First-principles data

The [1-210] step (for a miscut toward (10-10)) on the (10-11) surface of Co (cobalt) (P63/mmc) (monolayer-high step on the unreconstructed (30-32) vicinal surface, 12.5 Å wide terraces with closely spaced top two planes, PBEsol minimum-energy edge termination with 8-fold coordinated Co as its least coordinated atom) was studied in LDA on rescaled PBEsol geometries (remark: such dipoles came out smaller than the few measured ones), where its step dipole moment per period (positive if it lowers the work function) equals 0.040 D.